r2SCAN predicts that MnCuZnGa (F-43m) has a magnetic moment per atom of 0.91 μB per atom.